Computed values

SnBrF (P4/nmm) | r2SCAN+rVV10 | total magnetic moment per atom 0.00 μB per atom
β-antimony tribromide | r2SCAN+rVV10 | total magnetic moment per atom 0.00 μB per atom
La2NiAlO6 (P21/c) | r2SCAN+U (remark: the magnetic order is undecided) | total magnetic moment per atom 0.10 μB per atom
NiMn2P3O9F3 (P-3m1) | r2SCAN+rVV10 | total magnetic moment per atom 0.00 μB per atom
PrSmMg2Ag4 (P4/mmm) | PBE (remark: 4f moments left out) | total magnetic moment per atom 0.00 μB per atom
MgFe2P2 (I4/mmm) | r2SCAN | total magnetic moment per atom 0.00 μB per atom
NaMgSiAs4P (I-4) | r2SCAN | total magnetic moment per atom 0.00 μB per atom
Cs2Ni2O3 (I4/mmm) | r2SCAN | total magnetic moment per atom 0.00 μB per atom
Cs2Ni2As2O3(AsO4)2 (P3) | r2SCAN+U | total magnetic moment per atom 0.00 μB per atom
Tl2CuRhBr6 (R-3) | r2SCAN+rVV10 | total magnetic moment per atom 0.00 μB per atom
CdAl2SeS3 (R-3m) | r2SCAN | total magnetic moment per atom 0.00 μB per atom
ZrIrP (Pnma) | PBE | total magnetic moment per atom 0.00 μB per atom